DFT results

ordered PdSe0.5Te0.5, freestanding sheet
functional: GGA-PBEsol
electronic density of states near the Fermi level (within about 0.2 eV): 1.015 states/eV per atom
average two-dimensional elastic modulus E_2D: 22.21 N/m

ordered Sn0.25Ge0.75Te0.25Se0.75 (space group Pm), +2.4% biaxial strain in the (001) plane
functional: optB86b-vdW
theoretical band-gap energy: 0.74 eV

ZnMnSeS (space group P3m1), +0.8% biaxial strain in the (0001) plane
functional: GGA-PBE
atomic volume: 23.2 Å^3/atom

high quartz (silica), -1.2% biaxial strain in the (11-20) plane
functional: GGA-PBEsol
lattice constant a: 5.051 Å
lattice parameter c: 5.492 Å
density ρ: 2.438 g/cc
mean distance to the closest neighbouring atom: 1.611 Å
smallest first-neighbour distance of oxygen: 1.610 Å
first-shell O bond distance (max.): 1.614 Å
expt.: unstrained SiO2 (β-quartz, P6222): a = 5.01, c = 5.47 Å, density = 2.53 g/cm³ (high-temperature phase)

Mo3ReSe8 (space group Pmm2)
functional: GFN1-xTB (tight binding)
remark: doubtful: it relaxed to a cell whose proportions differ from the given one's by over 8%; without LO-TO splitting
highest Γ-point phonon frequency: 290 cm^-1

ordered Sn0.5Ge0.25Si0.25O2 (space group Cmmm), -2% uniaxial strain along [010]
functional: GGA-PBEsol
effective mass of electrons: 0.23 mₑ

ordered Hg0.5Mg0.5Te (space group R3m)
functional: GGA-PBEsol
theoretical band-gap energy: 0.25 eV

Ba3ZrTi2O9 (space group P4mm)
functional: SevenNet-l3i5 (machine-learned potential)
E_form: -3.12 eV atom⁻¹

AuCuV2Se4 (space group P-6m2)
functional: r²SCAN
theoretical band-gap energy: 0.00 eV

AuNaTe4 (space group P2/c)
functional: GGA-PBEsol
effective mass of electrons: 0.34 mₑ

antimony triiodide (SbI3), freestanding sheet, -1.6% biaxial strain in its plane
functional: r²SCAN
remark: without LO-TO splitting
highest Γ-point phonon frequency: 183 cm^-1

Zn3SSe2 (space group P3m1), -0.5% uniaxial strain along [1-100]
functional: PBE+D3(BJ)
orientationally averaged effective hole mass (harmonic average): 0.278 mₑ

zincblende gallium phosphide
functional: GW (G₀W₀@PBE)
theoretical direct gap E_g,dir: 2.343 eV
expt.: smallest direct gap = 2.8 eV (zincblende, Γ15v to Γ1c)

Mn3Ir (space group P63/mmc)
functional: GGA-PBE
lattice constant a: 5.166 Å
lattice parameter c: 4.042 Å
density ρ: 12.69 g/cc
mean distance to the closest neighbouring atom: 2.461 Å
expt.: Mn3Ir (L12 (AuCu3 type), Pm-3m): density = 11070 kg/m³

KBiHf2O6 (space group Amm2), +2.4% biaxial strain in the (001) plane
functional: GGA-PBE
lattice constant a: 8.502 Å
unit cell dimension b: 5.952 Å
lattice parameter c: 5.854 Å
density ρ: 7.860 g/cc
mean distance to the closest neighbouring atom: 2.160 Å
smallest first-neighbour distance of bismuth: 2.160 Å

ZnSnO3 (space group C2/m)
functional: MACE-MPA-0 (machine-learned potential)
atomic volume: 12.8 Å^3/atom

ordered InP0.5As0.5 (space group P3m1)
functional: PET-OMAD-S (machine-learned potential)
remark: without LO-TO splitting
highest Γ-point phonon frequency: 297 cm^-1

CdCl2-type cobalt chloride (space group R-3m), +0.8% uniaxial strain along [11-20]
functional: PBE+rVV10L
net spin moment: 1.00 Bohr magnetons per atom

ordered In0.5Al0.5As (space group P-3m1)
functional: r²SCAN+D3(BJ)
electronic density of states near the Fermi level (within about 0.2 eV): 0.323 states/eV per atom
mean Fermi speed: 6.154 10⁵ m/s

Sc3YGa2N6 (space group Cm)
functional: GGA-PBEsol
atomic volume: 13.4 Å^3/atom

NaCl-type barium telluride, +1.2% uniaxial strain along [001]
functional: r²SCAN
theoretical band-gap energy: 1.96 eV

CdZn5SeTe5 (space group P3m1)
functional: GGA-PBEsol
orientationally averaged effective hole mass (harmonic average): 0.242 mₑ

YScInN3 (space group P3m1), +4.5% shear strain between [11-20] and [1-100]
functional: vdW-DF2
E(ε) − E(0): 8.598 meV per atom
shear stress component: 4.357 GPa

cadmium chloride (CdCl2), freestanding sheet
functional: SCAN
average two-dimensional elastic modulus E_2D: 32.53 N/m